La6BiSe12 in R-3 by HSE06 -> ΔEf -1.76 eV per atom
Li3S4Sb in P-43m by r2SCAN -> V/N 21.7 A^3/atom
CsNa2O6RbTiZr in Amm2 by PBEsol -> VRH shear modulus G 21.32 GPa, E_VRH 56.89 GPa, ω_max(Γ) of the simulation cell 774.8 1/cm, energy relative to the composition-weighted average of CsRbNa2Ti2O6 and CsRbNa2Zr2O6 in their Amm2 forms 5.806 meV atom⁻¹, νH 0.334, aggregate compressional wave velocity VP 4.477 km/s
AlCrNiTi in F-43m, +2.4% uniaxial strain along [001] by r2SCAN -> lowest ω_opt(Γ) (< 0 if imaginary) 137.6 1/cm
CoFe3N2Ni2Zn2 in Fmmm by PET-OMat-S (machine-learned potential) -> V/N 10.8 A^3/atom
Ag2Ga2HfIr2Ti in P-4m2 by r2SCAN -> V/N 15.9 A^3/atom
AsPdSc in F-43m, on the lattice of ScPdSb by PBEsol -> theoretical band-gap energy 0.00 eV
Y2Pd2Ge in Immm by SCAN -> theoretical band-gap energy 0.00 eV